Computed values

1. wurtzite GaN, B_{Ga}–Al_{Ga}, charge +1, spin 1/2, about Cs symmetry, nucleus: N with 1 Al at 1.89 Å and 3 Ga at 1.95 to 1.96 Å, 2.89 Å from the atom with the most spin: DFT-HSE06 isotropic ¹⁴N hyperfine coupling a 4.45 MHz, axial ¹⁴N hyperfine coupling b (A∥ = a + 2b) 2.40 MHz, quadrupole coupling eQVzz/h of ¹⁴N -0.78 MHz, field-gradient asymmetry η 0.17, net spin on the atom (in its Voronoi cell) 0.041 electrons, net s spin on the atom (in its PAW sphere) 0.002 electrons
2. wurtzite AlN (space group P6₃mc), Ag_{Al} center, charge +1, spin 3/2, about C3v symmetry, nucleus: N with 4 Al at 1.88 to 1.89 Å, 4.78 Å from the atom with the most spin, mean of 3 alike: PBEsol on HSE06 geometries isotropic ¹⁴N hyperfine coupling a 0.58 MHz, axial ¹⁴N hyperfine coupling b (A∥ = a + 2b) 0.60 MHz, quadrupole coupling eQVzz/h of ¹⁴N -0.08 MHz, net spin on the atom (in its Voronoi cell) 0.033 electrons
3. hexagonal BN, V_{B}–N_{B}, at the measured lattice, charge +1, spin 1, about C2v symmetry, nucleus: N with 3 B at 1.42 to 1.44 Å, 2.91 Å from the atom with the most spin, mean of 2 alike: DD-PBE0 on HSE06 geometries isotropic ¹⁴N hyperfine coupling a 0.44 MHz, axial ¹⁴N hyperfine coupling b (A∥ = a + 2b) 0.68 MHz, quadrupole coupling eQVzz/h of ¹⁴N -0.12 MHz, net spin on the atom (in its Voronoi cell) 0.025 electrons
4. HfZrO4 (space group Pc), Al on Zr's site next to N on O's site, polar orthorhombic phase, Hf and Zr in alternate (001) planes, charge +3, spin 1/2, on the O site with 1 Hf and 2 Zr at a mean 2.11 Å, about C1 symmetry, nucleus: N with 2 O at 1.32 to 1.35 Å and 1 Al at 1.94 Å, part of the defect and with the most spin: r2SCAN on HSE06 geometries (remark: in a test radical the isotropic part was over 25% off the all-electron value) isotropic ¹⁴N hyperfine coupling a 55.4 MHz, axial ¹⁴N hyperfine coupling b (A∥ = a + 2b) 35.3 MHz